- La₂BiF₁₁ in Ibam, No. 72: r2SCAN meta-GGA m_h* (∥ a) 6.5 m₀, b-axis hole mass m_h,b 15 m₀
- Cd₅O₄(OH)₂ in P3̄m1, No. 164: r²SCAN+rVV10 hole effective mass in the ab plane 1.1 m₀, m_h* along c 30 m₀
- Pr₂CuO₄ in Cmce, No. 64: r2SCAN meta-GGA m_h* along c 0.61 m₀, m_h* (∥ a) 5.4 m₀, b-axis hole mass m_h,b 8.1 m₀
- RbSrAsCl6 in P312: r²SCAN+rVV10 hole effective mass in the ab plane 23 m₀, m_h* along c 6.1 m₀
- Se₂S in P1, No. 1: r²SCAN+rVV10 hole effective mass m_h* at 10° to the [111̄] axis 1.4 m₀, hole effective mass m_h* at 21° to the [11̄1̄] axis 1.4 m₀, hole effective mass m_h* at 19° to the [101] axis 1.9 m₀
- AcBr3 in P63/m: r²SCAN+rVV10 hole effective mass in the ab plane 3.1 m₀, m_h* along c 1.4 m₀
- C₆H₄BrNO₃ in P2₁/c, No. 14: r²SCAN+rVV10 hole effective mass m_h* at 17° to the [101] axis 0.58 m₀, b-axis hole mass m_h,b 4.6 m₀, hole effective mass m_h* at 2° to the [101̄] axis 9.8 m₀
- In2Zr3OF12 in R-3m: r2SCAN meta-GGA hole effective mass in the ab plane 3.2 m₀
- Cs₂SnTeS₂ in C2/m, No. 12: r²SCAN+rVV10 b-axis hole mass m_h,b 0.58 m₀, hole effective mass m_h* at 2° to the [101̄] axis 1.9 m₀, hole effective mass m_h* at 19° to the [101] axis 4.7 m₀
- K2FeF4 in I4/mmm: r²SCAN+U hole effective mass in the ab plane 39 m₀
- Cs₃AgHg₂Cl₈ in P3̄m1, No. 164: r²SCAN+rVV10 hole effective mass in the ab plane 1.8 m₀, m_h* along c 13 m₀
- C₂H₂N₆ in P2₁/c, No. 14: r²SCAN+rVV10 effective mass of holes at 4° to the a-axis 1.1 m₀, hole mass 4° off the ab-plane normal 9.0 m₀